Calculated properties

Q: What does r2SCAN+rVV10 give for a neutral yttrium antisite on the molybdenum site (YMo) in MoY₃C₃ (Cmcm) (pure-element reservoirs, 28-atom supercell)?
A: The energy of formation is 2.38 eV.

Task: estimate the PET-OMat-S (machine-learned potential) result for the neutral platinum vacancy (VPt) (next to 11 Pt and 1 Te) in Pt₈Te (I4/mmm) (Pt-rich limit, 27-atom supercell).
Answer: energy of formation 0.59 eV

Task: estimate the HSE06 hybrid DFT result for a neutral palladium antisite on the indium site (PdIn) in InPd₂RhSc₄ (R3̄m) (pure-element reservoirs, 32-atom supercell) (remark: doubtful: it includes the strain energy of another functional's geometry).
Answer: energy of formation -0.92 eV

Task: estimate the HSE06+D3(BJ) result for the neutral selenium vacancy (VSe) in MoTaS₃Se (R3m) (pure-element reservoirs, 24-atom supercell) (remark: doubtful: it includes the strain energy of another functional's geometry).
Answer: energy of formation 3.78 eV

Q: What does GGA-PBEsol give for a neutral Ge-on-Nb antisite in NbRu3Ge2 (P4/mmm) (24-atom cell, from the pure elements) (remark: doubtful)?
A: The energy of formation is -0.21 eV.

Q: What does HSE06 hybrid DFT give for a neutral indium antisite on the tungsten site (InW) in In₃WTi₄ (P4/mmm) (pure-element reservoirs, 32-atom supercell) (remark: doubtful: it includes the strain energy of another functional's geometry)?
A: The energy of formation is 0.28 eV.

Q: What does PET-MAD-S 1.6 (machine-learned potential) give for the neutral platinum vacancy (VPt) in Pt₂Ta (Immm) (Ta-rich limit, 27-atom supercell)?
A: The energy of formation is 1.35 eV.

Task: estimate the vdW-DF-cx result for a neutral Sn vacancy in Ba3PbSn2O9 (P-3m1) (30-atom cell, from the pure elements) (remark: doubtful: it includes the strain energy of another functional's geometry).
Answer: energy of formation 10.61 eV

Q: What does GGA-PBEsol give for a neutral Ba vacancy (12-fold site) in Ba2Ta2O7 (Cmcm) (44-atom cell, from the pure elements) (remark: doubtful)?
A: The energy of formation is 9.29 eV.

Q: What does GGA-PBEsol give for neutral interstitial copper (Cuᵢ) in GaAuAg₂F₆ (C2/m) (pure-element reservoirs, 30-atom supercell)?
A: The energy of formation is 1.31 eV.

Q: What does r2SCAN+SOC give for the neutral aluminum vacancy (VAl) in AlRh₄La₂Ge₃ (P4̄m2) (pure-element reservoirs, 40-atom supercell) (remark: doubtful: it includes the strain energy of another functional's geometry)?
A: The energy of formation is 1.66 eV.

Task: estimate the HSE06 hybrid DFT result for a neutral scandium antisite on the indium site (ScIn) (12-fold site) in In₅AuSc (P4/mmm) (pure-element reservoirs, 28-atom supercell) (remark: doubtful: it includes the strain energy of another functional's geometry).
Answer: energy of formation -1.28 eV

Q: What does HSE06 hybrid DFT give for the neutral gold vacancy (VAu) (13-fold site) in Au₃Ni (P4/mmm) (Au-rich limit, 32-atom supercell) (remark: doubtful: it includes the strain energy of another functional's geometry)?
A: The energy of formation is 1.30 eV.

Q: What does MS-PBEl give for a neutral tellurium antisite on the sulfur site (TeS) (site 5 of 5) in W₂Nb₂S₅Te₃ (P3m1) (pure-element reservoirs, 36-atom supercell) (remark: doubtful: it includes the strain energy of another functional's geometry)?
A: The energy of formation is 0.83 eV.

Task: estimate the BEEF-vdW result for the neutral strontium vacancy (VSr) in Ni₄Sr₃Ge₄ (I4̄3m) (pure-element reservoirs, 33-atom supercell) (remark: doubtful: it includes the strain energy of another functional's geometry).
Answer: energy of formation 1.65 eV

Task: estimate the r2SCAN+SOC result for the neutral boron vacancy (VB) in Zr₂HfB₆ (P3̄1m) (pure-element reservoirs, 27-atom supercell) (remark: doubtful: it includes the strain energy of another functional's geometry).
Answer: energy of formation 3.54 eV

Q: What does r2SCAN meta-GGA give for the neutral barium vacancy (VBa) in Sn₂Zn₂CaBa (P3̄m1) (pure-element reservoirs, 24-atom supercell)?
A: The energy of formation is 3.42 eV.

Task: estimate the PET-MAD-S 1.6 (machine-learned potential) result for the neutral nitrogen vacancy (VN) (next to 1 Hf, 2 Nb and 3 Ti) in Nb₂Ti₅HfN₈ (I4/mmm) (pure-element reservoirs, 32-atom supercell).
Answer: energy of formation 1.95 eV

Task: estimate the GGA-PBEsol result for a neutral barium antisite on the bismuth site (BaBi) in BiAgBaS₃ (P2₁/m) (pure-element reservoirs, 24-atom supercell).
Answer: energy of formation -2.44 eV

Task: estimate the SevenNet-l3i5 (machine-learned potential) result for the neutral fluorine vacancy (VF) (next to 1 Al and 1 Mg) in weberite (AlMgNa₂F₇) (pure-element reservoirs, 44-atom supercell).
Answer: energy of formation 5.50 eV

Q: What does r2SCAN meta-GGA give for a neutral zirconium antisite on the titanium site (ZrTi) (site 1 of 2) in Zr₂Ti₄C₅ (R3̄m) (pure-element reservoirs, 33-atom supercell)?
A: The energy of formation is 0.46 eV.

Q: What does PET-OMat-S (machine-learned potential) give for the neutral copper vacancy (VCu) (9-fold site) in ZnCu₂Y (Pnma) (pure-element reservoirs, 32-atom supercell)?
A: The energy of formation is 0.80 eV.

Q: What does PET-OMAD-S (machine-learned potential) give for the neutral scandium vacancy (VSc) in Ir₉ZrSc₂ (P4/mmm) (pure-element reservoirs, 24-atom supercell)?
A: The energy of formation is 5.10 eV.

Task: estimate the GGA-PBEsol result for the neutral germanium vacancy (VGe) (4-fold site) in AuPd₄Ba₂Ge₃ (P4̄m2) (pure-element reservoirs, 30-atom supercell).
Answer: energy of formation 0.91 eV

Task: estimate the GGA-PBEsol result for a neutral Hf vacancy in Hf4CuS8 (I-4m2) (26-atom cell, from the pure elements).
Answer: energy of formation 6.23 eV

Q: What does PBEsol+D3(BJ) give for the neutral sulfur vacancy (VS) (site 2 of 3) in AlGa₇Se₅S₃ (P3m1) (pure-element reservoirs, 48-atom supercell) (remark: doubtful: it includes the strain energy of another functional's geometry)?
A: The energy of formation is 3.54 eV.

Q: What does mBEEF give for a neutral Se interstitial in SbSe (C2/m) (36-atom cell, Sb-rich) (remark: doubtful: it includes the strain energy of another functional's geometry)?
A: The energy of formation is 0.97 eV.

Q: What does PET-OMat-S (machine-learned potential) give for a neutral molybdenum antisite on the selenium site (MoSe) (site 4 of 4) in Mo₄SSe₄Te₃ (Cm) (pure-element reservoirs, 24-atom supercell) (remark: doubtful: it includes the strain energy of another functional's geometry)?
A: The energy of formation is 4.95 eV.

Q: What does MS-PBEl give for a neutral selenium antisite on the tellurium site (SeTe) in Sc₂TeSe (P6̄m2) (pure-element reservoirs, 48-atom supercell) (remark: doubtful: it includes the strain energy of another functional's geometry)?
A: The energy of formation is -0.82 eV.

Q: What does DFT-LDA give for the neutral tin vacancy (VSn) in SnSi₁₁ (C222) (Si-rich limit, 48-atom supercell) (remark: doubtful: it includes the strain energy of another functional's geometry)?
A: The energy of formation is 3.93 eV.

Task: estimate the r2SCAN meta-GGA result for a neutral Sn vacancy in a sheet of Sn2PtS6 (27-atom cell, from the pure elements).
Answer: energy of formation 5.15 eV

Q: What does r2SCAN meta-GGA give for a neutral Sb interstitial in Al3AsSb2 (P63mc) (48-atom cell, from the pure elements) (remark: doubtful)?
A: The energy of formation is 3.54 eV.